[DD-r²SCANH] wurtzite zinc monoselenide (P6₃mc, hexagonal), Ta atom occupying a Zn lattice site (Ta_Zn), x_Ta = 4.17% (remark: doubtful: the k-mesh, or the interpolation on it, may be too coarse): largest atomic spin magnetic moment = 1.298 μB
[DFT-PBEsol] ceria (ceric oxide) (Fm3̄m, cubic), neutral Ce-site vacancy (V_Ce), in the oxygen-rich limit, using a cell of 48 atoms (remark: doubtful): defect formation energy = 6.68 eV
[rMS-RPBEl] Al₃GaBAs₅ (Imm2, orthorhombic), (010)-oriented surface, 7.7 Å thick film: electron affinity (EA) = 4.27 eV
[DFT-PBEsol] silver zinc phosphate (I4̄, tetragonal): E_f = -1.66 eV/atom
[PET-OMAD-S (machine-learned potential)] CuSbTe (P213), P substituting for Te, 1 in 8: substitution energy = 0.45 eV
[r²SCAN+D3(BJ)] NpI3 (Cmcm), sheet, 1 layer: magnetic moment = 1.00 μB per atom
[DFT-r2SCAN] GaHf₄C₃ (P6₃/mmc, hexagonal), B atom occupying a C lattice site (B_C) (site 2 of 2), on 1 of 18 sublattice sites: lattice constant a = 3.300 Å, lattice parameter c = 24.56 Å, average bond length at the dopant site (6 nearest neighbors) = 2.340 Å, relative change in volume per atom = 0.608 %
[DFT-r2SCAN] RhMgRbCl₆ (P312, trigonal), (112̄0)-oriented surface, 6.2 Å thick film: specific surface energy = 0.34 J m-2
[DFT-HSE06] BeCd3S4 (I-42m), (100) surface, 8.4 Å film: ionization potential (IP) = 6.67 eV
[DFT-r2SCAN] Hg₇Se₂Te₅ (Cm, monoclinic): lattice constant a = 15.17 Å, unit cell dimension b = 4.573 Å, lattice parameter c = 13.67 Å, conventional-cell β = 95.60 degrees
[DFT-r2SCAN] Ga₅IrTi (P4/mmm, tetragonal), Sn atom occupying a Ga lattice site (Sn_Ga) (11-fold site), on 1 of 20 sublattice sites (remark: doubtful: the cells may differ in a second way, such as a distortion that only some of them made, so their differences needn't come from the stated change): N(E) within ~0.4 eV of EF = 0.368 states/eV per atom
[DFT-HSE06] Nb (Cccm), (001) surface, 14.4 Å film (remark: doubtful: it includes the strain energy of another functional's geometry): specific surface energy = 2.20 J m-2 [measured: Nb (Im-3m): mean surface energy = 2.1 J/m² (high temperature, printed temperature unit doubtful)]
[DFT-r2SCAN] AgKSe (P4/nmm, tetragonal), Pb atom occupying an Ag lattice site (Pb_Ag), on 1 of 8 sublattice sites: substitution energy = 1.32 eV
[DFT-HSE06] CuSrTeF (P4/nmm, tetragonal), Sb atom occupying a Te lattice site (Sb_Te), on 1 of 8 sublattice sites (remark: doubtful): net spin magnetic moment per cell = 1 μB
[DFT-HSE06] Rh₂FeTi₃ (P4/mmm, tetragonal), (110)-oriented surface, 6.2 Å thick film (remark: doubtful: it includes the strain energy of another functional's geometry): specific surface energy = 2.40 J m-2
[DFT-HSE06] Nb16MoRh15 (I4/mmm): N(E) within ~0.4 eV of EF = 0.708 states/eV per atom